Computed values

Q: What does OFR2 give for HfNi4Au [F-43m]?
A: The theoretical band gap is 0.00 eV.

Q: What does DFT-r2SCAN give for tetragonal GaAu₂CdBa [No. 119]?
A: The formation energy is -0.56 eV per atom.

Task: estimate the AM05 result for Hf2VMo2 [R-3m] (+3.6% uniaxial strain along [11-20]).
Answer: density of states within about 0.2 eV of the Fermi level 1.114 states/eV per atom

Task: estimate the DFT-PBEsol result for NaBaBi [P4/nmm].
Answer: elastic constant C33 34.41 GPa, elastic constant C44 14.67 GPa, Poisson's ratio (Hill average) 0.244, longitudinal speed of sound in a polycrystal 2.862 km/s, transverse speed of sound in a polycrystal 1.665 km/s and elastic Debye temperature 166.5 K

Task: estimate the DFT-PBEsol result for Na2MgZnAs2 [P-4m2].
Answer: hole mass (harmonic mean over directions) 0.091 m_e, shear modulus (Hill average) 19.48 GPa, Young's modulus (Hill average) 50.94 GPa, elastic constant C11 72.86 GPa and elastic constant C12 36.70 GPa

Q: What does DFT-r2SCAN give for tetragonal Al₄GaN₅ [No. 87] (+0.5% [001] uniaxial strain)?
A: The lowest optical phonon at the zone centre (negative if imaginary) is 251.7 cm⁻¹, the mean lattice thermal conductivity at 300 K is 29.23 W/(m K), the lattice thermal conductivity across the c axis at 300 K is 29.77 W/(m K), the lattice thermal conductivity along the c axis at 300 K is 28.14 W/(m K) and the mean lattice thermal conductivity at 300 K with a single isotope of each element is 29.43 W/(m K).

Task: estimate the MACE-MPA-0 (machine-learned potential) result for trigonal CuCo₂Nb₃ [No. 164] (-1% [11-20] uniaxial strain).
Answer: lowest optical phonon at the zone centre (negative if imaginary) 76.44 cm⁻¹

Task: estimate the DFT-HSE06 result for orthorhombic NiLaO₃ [No. 74] (+1.5% [010]/[001] shear strain).
Answer: density of states within about 0.2 eV of the Fermi level 0.176 states/eV per atom, energy relative to the unstrained cell 0.744 meV/atom and shear stress 1.435 GPa

Task: estimate the DFT-r2SCAN result for tetragonal PbSi₆C [No. 111].
Answer: volume 18.9 Å³ per atom

Q: What does DFT-HSE06 give for hexagonal AlRuTi₄C₂ [No. 187]?
A: The formation energy is -0.77 eV per atom.

Task: estimate the DFT-HSE06 result for tetragonal Zn₄TiSc₃ [No. 123] (remark: doubtful: it includes the strain energy of another functional's geometry).
Answer: formation energy -0.32 eV per atom

Task: estimate the PET-MAD-S 1.6 (machine-learned potential) result for BaCa [P63/mmc].
Answer: formation energy 0.06 eV per atom

Task: estimate the DFT-HSE06 result for rhombohedral Na₂SiSeO₆ [No. 146] (same cell size and shape as Na₂SiTeO₆).
Answer: theoretical smallest direct gap 4.291 eV

Task: estimate the PET-OMat-S+D3(BJ) (machine-learned potential) result for Hf2ZrS2Se4 [C2/m] (-3% biaxial strain in the (001) plane).
Answer: energy relative to the unstrained cell 11.45 meV/atom and mean in-plane stress, positive in tension -2.762 GPa

Q: What does DFT-PBEsol give for orthorhombic Al₃N₂P [No. 44]?
A: The lowest optical phonon at the zone centre (negative if imaginary) is 178.5 cm⁻¹.

Task: estimate the r²SCAN+D3(BJ) result for V3S2 [I4/mmm] (at 6 GPa).
Answer: volume 13.3 Å³ per atom

Q: What does DFT-PBEsol give for monoclinic copper thiogallate (CuGaS₂) [No. 9] (remark: doubtful: it relaxed to a cell whose proportions differ from the given one's by over 8%)?
A: The bulk modulus is 88 GPa.
Experimentally, CuGaS2 (chalcopyrite, I-42d) has a bulk modulus of 96 GPa.

Task: estimate the DFT-PBEsol result for Cd2SrBr6 [P-62m].
Answer: formation energy -1.24 eV per atom

Task: estimate the DFT-PBEsol result for monoclinic AgYO₂ [No. 12] (remark: doubtful: it relaxed to a cell whose proportions differ from the given one's by over 8%).
Answer: static dielectric constant 10.7

Q: What does r²SCAN+D4 give for Zn2SiO4-III [Pnma] (+4.5% shear strain between [001] and [010])?
A: The energy relative to the unstrained cell is 3.236 meV/atom and the shear stress is 1.888 GPa.

Task: estimate the DFT-r2SCAN result for monoclinic Al₂Ga₄AsP₅ [No. 8].
Answer: static dielectric constant 10.8

Q: What does DFT-PBEsol give for tetragonal TiZrBa₂N₄ [No. 99] (+2.4% (001) biaxial strain) (remark: without LO-TO splitting)?
A: The highest zone-center phonon is 780 cm⁻¹.

Task: estimate the r²SCAN0 result for rhombohedral TaAu₃SeTe₃ [No. 160].
Answer: theoretical smallest direct gap 2.907 eV

Task: estimate the DFT-r2SCAN result for monoclinic PbThNa₂SeS₃ [No. 6].
Answer: mean distance from the Na site to its 6 nearest neighbours 3.009 Å